Simulation summary

scalar-relativistic MP2 predicts that an isolated pair of neutral Kr and Tl atoms (lowest electronic state found, relative to the separate atoms) (remark: not checked against measurements) has a V(r = 0.5 Å) of 3456.2 eV, a V(r = 0.6 Å) of 1869.7 eV, a V(r = 0.7 Å) of 1096.8 eV, a V(r = 0.8 Å) of 669.6 eV, a V(r = 0.9 Å) of 414.9 eV and a V(r = 1 Å) of 262.2 eV.
scalar-relativistic PBE0 predicts that an isolated neutral Ar–Sc atom pair (lowest state found, referenced to the free atoms) (remark: not checked against measurements) has a V(r = 0.5 Å) of 849.0 eV, a V(r = 0.6 Å) of 515.5 eV, a V(r = 0.7 Å) of 329.5 eV, a V(r = 0.8 Å) of 206.3 eV, a V(r = 0.9 Å) of 130.3 eV and a V(r = 1 Å) of 87.22 eV.
scalar-relativistic ωB97M-V gives an isolated pair of neutral C and Kr atoms (lowest electronic state found, relative to the separate atoms) (remark: not checked against measurements) a V(r = 0.125 Å) of 10187.9 eV, a V(r = 0.15 Å) of 7342.4 eV, a V(r = 0.2 Å) of 4225.1 eV, a V(r = 0.25 Å) of 2712.5 eV, a V(r = 0.3 Å) of 1860.6 eV and a V(r = 0.35 Å) of 1289.7 eV.
scalar-relativistic LDA gives an isolated neutral Zn–In atom pair (lowest state found, referenced to the free atoms) (remark: not checked against measurements) a V(r = 0.3 Å) of 9087.8 eV, a V(r = 0.35 Å) of 6086.1 eV, a V(r = 0.4 Å) of 4255.9 eV, a V(r = 0.45 Å) of 3059.1 eV, a V(r = 0.5 Å) of 2178.9 eV and a V(r = 0.6 Å) of 1161.8 eV.
scalar-relativistic ωB97M-V gives an isolated neutral Be–Ni atom pair (lowest state found, referenced to the free atoms) (remark: not checked against measurements) a V(r = 1.4 Å) of 0.945 eV, a V(r = 1.5 Å) of 0.049 eV and a V(r = 1.6 Å) of -0.448 eV.
scalar-relativistic Hartree-Fock gives an isolated neutral C–Ru atom pair (lowest state found, referenced to the free atoms) (remark: not checked against measurements) a V(r = 0.45 Å) of 741.4 eV, a V(r = 0.5 Å) of 550.0 eV, a V(r = 0.6 Å) of 314.5 eV, a V(r = 0.7 Å) of 179.7 eV, a V(r = 0.8 Å) of 100.6 eV and a V(r = 0.9 Å) of 54.82 eV.
scalar-relativistic ωB97M-V gives an isolated neutral Be–La atom pair (lowest state found, referenced to the free atoms) (remark: not checked against measurements) a V(r = 0.125 Å) of 10280.5 eV, a V(r = 0.15 Å) of 7498.0 eV, a V(r = 0.2 Å) of 4364.5 eV, a V(r = 0.25 Å) of 2715.5 eV, a V(r = 0.3 Å) of 1789.8 eV and a V(r = 0.35 Å) of 1244.8 eV.
scalar-relativistic r²SCAN gives an isolated neutral Be–Ca atom pair (lowest state found, referenced to the free atoms) (remark: not checked against measurements) a V(r = 0.3 Å) of 853.4 eV, a V(r = 0.35 Å) of 593.6 eV, a V(r = 0.4 Å) of 426.7 eV, a V(r = 0.45 Å) of 316.9 eV, a V(r = 0.5 Å) of 243.0 eV and a V(r = 0.6 Å) of 153.6 eV.
scalar-relativistic MP2 gives an isolated neutral Mn–La atom pair (lowest state found, referenced to the free atoms) (remark: not checked against measurements; far from CCSD(T), as second order isn't enough) a V(r = 1.2 Å) of 47.32 eV, a V(r = 1.3 Å) of 26.32 eV, a V(r = 1.4 Å) of 12.58 eV, a V(r = 1.5 Å) of 3.356 eV and a V(r = 1.6 Å) of -2.787 eV.
scalar-relativistic Hartree-Fock gives an isolated neutral Co–Zr atom pair (lowest state found, referenced to the free atoms) (remark: not checked against measurements) a V(r = 1.2 Å) of 39.68 eV, a V(r = 1.3 Å) of 25.71 eV, a V(r = 1.4 Å) of 17.50 eV, a V(r = 1.5 Å) of 12.66 eV, a V(r = 1.6 Å) of 9.617 eV and a V(r = 1.8 Å) of 5.336 eV.
scalar-relativistic r²SCAN predicts that an isolated pair of neutral Ni and Ge atoms (lowest electronic state found, relative to the separate atoms) (remark: not checked against measurements) has a V(r = 2 Å) of -2.768 eV.
scalar-relativistic LDA predicts that an isolated neutral B–Xe atom pair (lowest state found, referenced to the free atoms) (remark: not checked against measurements) has a V(r = 0.45 Å) of 806.8 eV, a V(r = 0.5 Å) of 609.9 eV, a V(r = 0.6 Å) of 357.8 eV, a V(r = 0.7 Å) of 220.0 eV, a V(r = 0.8 Å) of 142.4 eV and a V(r = 0.9 Å) of 95.81 eV.
scalar-relativistic LDA predicts that a neutral Ca atom interacting with a second neutral Ca atom in vacuum (lowest state found, referenced to the free atoms) (remark: not checked against measurements) has a V(r = 1.1 Å) of 62.04 eV, a V(r = 1.2 Å) of 43.06 eV, a V(r = 1.3 Å) of 30.18 eV, a V(r = 1.4 Å) of 21.22 eV, a V(r = 1.5 Å) of 14.96 eV and a V(r = 1.6 Å) of 10.62 eV.
scalar-relativistic Hartree-Fock predicts that an isolated neutral Ge–In atom pair (lowest state found, referenced to the free atoms) (remark: not checked against measurements; the basis may hold a barely bound electron too tightly) has a V(r = 0.45 Å) of 3233.5 eV.
scalar-relativistic Hartree-Fock predicts that an isolated neutral He–Pb atom pair (lowest state found, referenced to the free atoms) (remark: not checked against measurements; lacks spin-orbit coupling, which matters here) has a V(r = 1.2 Å) of 12.69 eV, a V(r = 1.3 Å) of 8.542 eV, a V(r = 1.4 Å) of 5.808 eV, a V(r = 1.5 Å) of 3.988 eV, a V(r = 1.6 Å) of 2.762 eV and a V(r = 1.8 Å) of 1.350 eV.
scalar-relativistic PBE0 gives an isolated pair of neutral Ge and Pt atoms (lowest electronic state found, relative to the separate atoms) (remark: not checked against measurements) a V(r = 0.8 Å) of 508.7 eV and a V(r = 0.9 Å) of 311.5 eV.
scalar-relativistic LDA predicts that an isolated neutral Sc–Cs atom pair (lowest state found, referenced to the free atoms) (remark: not checked against measurements) has a V(r = 2 Å) of 4.126 eV, a V(r = 2.2 Å) of 1.534 eV, a V(r = 2.4 Å) of 0.333 eV, a V(r = 2.6 Å) of -0.231 eV, a V(r = 2.8 Å) of -0.525 eV and a V(r = 3 Å) of -0.685 eV.
scalar-relativistic r²SCAN gives an isolated pair of neutral Y and Ba atoms (lowest electronic state found, relative to the separate atoms) (remark: not checked against measurements) a V(r = 0.35 Å) of 8365.4 eV, a V(r = 0.4 Å) of 5735.4 eV, a V(r = 0.45 Å) of 4113.6 eV, a V(r = 0.5 Å) of 3056.8 eV, a V(r = 0.6 Å) of 1763.7 eV and a V(r = 0.7 Å) of 1033.4 eV.
scalar-relativistic LDA gives an isolated neutral B–K atom pair (lowest state found, referenced to the free atoms) (remark: not checked against measurements) a V(r = 0.3 Å) of 988.2 eV, a V(r = 0.35 Å) of 685.2 eV, a V(r = 0.4 Å) of 491.8 eV, a V(r = 0.45 Å) of 365.5 eV, a V(r = 0.5 Å) of 280.9 eV and a V(r = 0.6 Å) of 177.7 eV.
scalar-relativistic PBE0 gives an isolated neutral Br–Pd atom pair (lowest state found, referenced to the free atoms) (remark: not checked against measurements) a V(r = 2.2 Å) of -2.452 eV.
scalar-relativistic MP2 gives an isolated neutral Ar–Bi atom pair (lowest state found, referenced to the free atoms) (remark: not checked against measurements) a V(r = 0.9 Å) of 290.6 eV.
scalar-relativistic LDA gives an isolated neutral Ne–Pb atom pair (lowest state found, referenced to the free atoms) (remark: not checked against measurements; lacks spin-orbit coupling, which matters here) a V(r = 2.6 Å) of -0.055 eV and a V(r = 2.8 Å) of -0.079 eV.
scalar-relativistic r²SCAN gives an isolated neutral Ne–S atom pair (lowest state found, referenced to the free atoms) (remark: not checked against measurements) a V(r = 0.1 Å) of 11831.0 eV, a V(r = 0.125 Å) of 8307.5 eV, a V(r = 0.15 Å) of 6133.4 eV, a V(r = 0.2 Å) of 3631.8 eV, a V(r = 0.25 Å) of 2289.4 eV and a V(r = 0.3 Å) of 1517.7 eV.
scalar-relativistic ωB97M-V gives an isolated pair of neutral Mn and Sr atoms (lowest electronic state found, relative to the separate atoms) (remark: not checked against measurements) a V(r = 0.6 Å) of 889.4 eV, a V(r = 0.7 Å) of 524.9 eV, a V(r = 0.8 Å) of 307.7 eV, a V(r = 0.9 Å) of 183.4 eV, a V(r = 1 Å) of 114.2 eV and a V(r = 1.1 Å) of 71.99 eV.
scalar-relativistic MP2 gives an isolated neutral Li–Xe atom pair (lowest state found, referenced to the free atoms) (remark: not checked against measurements; less sure, as one determinant describes the pair poorly) a V(r = 0.1 Å) of 10757.9 eV.
scalar-relativistic PBE0 gives an isolated neutral Ti–V atom pair (lowest state found, referenced to the free atoms) (remark: not checked against measurements) a V(r = 0.5 Å) of 967.0 eV, a V(r = 0.6 Å) of 530.1 eV, a V(r = 0.7 Å) of 284.2 eV, a V(r = 0.8 Å) of 161.9 eV, a V(r = 0.9 Å) of 96.96 eV and a V(r = 1 Å) of 57.32 eV.
scalar-relativistic MP2 gives an isolated pair of neutral Br atoms (lowest electronic state found, relative to the separate atoms) (remark: not checked against measurements) a V(r = 1.2 Å) of 66.47 eV, a V(r = 1.3 Å) of 42.88 eV, a V(r = 1.4 Å) of 26.95 eV, a V(r = 1.5 Å) of 16.29 eV, a V(r = 1.6 Å) of 9.216 eV and a V(r = 1.8 Å) of 1.604 eV.
scalar-relativistic Hartree-Fock gives an isolated pair of neutral K and Ba atoms (lowest electronic state found, relative to the separate atoms) (remark: not checked against measurements) a V(r = 0.6 Å) of 1043.4 eV, a V(r = 0.7 Å) of 636.7 eV, a V(r = 0.8 Å) of 417.2 eV, a V(r = 0.9 Å) of 287.2 eV, a V(r = 1 Å) of 201.4 eV and a V(r = 1.1 Å) of 141.0 eV.
scalar-relativistic CCSD(T) gives an isolated pair of neutral Al and Cu atoms (lowest electronic state found, relative to the separate atoms) (remark: not checked against measurements) a V(r = 1.8 Å) of -0.513 eV and a V(r = 2 Å) of -1.784 eV.
scalar-relativistic LDA gives an isolated neutral Zr–Sn atom pair (lowest state found, referenced to the free atoms) (remark: not checked against measurements) a V(r = 1.3 Å) of 67.77 eV, a V(r = 1.4 Å) of 45.15 eV, a V(r = 1.5 Å) of 29.61 eV, a V(r = 1.6 Å) of 18.94 eV, a V(r = 1.8 Å) of 6.809 eV and a V(r = 2 Å) of 0.728 eV.
scalar-relativistic r²SCAN gives an isolated neutral Rb–I atom pair (lowest state found, referenced to the free atoms) (remark: not checked against measurements) a V(r = 0.3 Å) of 11403.7 eV, a V(r = 0.35 Å) of 7810.0 eV, a V(r = 0.4 Å) of 5388.3 eV, a V(r = 0.45 Å) of 3831.0 eV, a V(r = 0.5 Å) of 2824.9 eV and a V(r = 0.6 Å) of 1647.3 eV.
scalar-relativistic MP2 predicts that an isolated neutral B–Cr atom pair (lowest state found, referenced to the free atoms) (remark: not checked against measurements) has a V(r = 0.8 Å) of 52.64 eV, a V(r = 0.9 Å) of 29.55 eV, a V(r = 1 Å) of 16.73 eV, a V(r = 1.1 Å) of 9.548 eV, a V(r = 1.2 Å) of 5.507 eV and a V(r = 1.3 Å) of 3.518 eV.